Calculations on a surface Hf atom (bonded to 5 O, and to N of the adsorbate; 0.6 Å below the adsorbate-free surface's top heavy atom; one of 2 alike) beside intact adsorbed Hf(NMe2)4 on bare monoclinic-phase HfO2 (001) substrate (at a coverage of 0.95/nm²) with r²SCAN ΔSCF on r²SCAN+rVV10 geometries (remark: its lab check passed, but had no case like this; the surface is metastable, as it has a lower form; partly dissociated, with a bond stretched by over 18%; includes a rearrangement of the slab; its calibration, in a metal, may not carry over; less sure for a transition metal in a compound) yield a BE(Hf 4f7/2) relative to E_vac of the surface prior to adsorption (single-line experimental calibration) of 21.77 eV. Calculations on the reaction Rh(chd)* + O* → Rh* + cyclo[CH(O)CHCH2CH2CHCH]* on Rh(100) (chd: 1,3-cyclohexadiene) with optB88-vdW//rev-vdW-DF2 (remark: this method puts whole depositions too far uphill) yield a reaction energy for separately adsorbed reactants and products of 0.49 eV. Calculations on an In atom (bonded to 4 O; 3.95 Å from the defect) at an O vacancy (charge +2; the missing O was bonded to 3 In and 1 Ga; nearest metals In at 2.2 Å, In at 2.3 Å, In at 2.5 Å, Ga at 2.6 Å and Ga at 3.1 Å) in amorphous phase of In-Ga-Zn-O with 2:1:3 cation stoichiometry with r²SCAN (remark: not checked against measurements; a learned potential made the glass; without the cell's charged background, about 0.2 eV higher per unit of positive charge; with the core hole its sign may differ) yield a ΔEB(In 1s, initial state) with respect to the pristine-film In average of 0.64 eV and a change in the atom's initial-state In 1s binding energy on introducing the defect of 0.11 eV. Calculations on In interstitial near the amorphous HfO2/amorphous InGaZn4O7 interface (6.0 Å into the amorphous HfO2 from interface 1, bonded to 6 O at charge +3, bonded to 1 Hf + 3 O at charge +1, Fermi level at the VBM of amorphous InGaZn4O7, against tetragonal In) with HSE06 (remark: one site in one model; a hybrid's energy for a metal is a doubtful reference; not checked against measurements) yield a defect formation energy E_f for q = +3 of -7.68 eV and a defect formation energy E_f for q = +1 of -0.34 eV.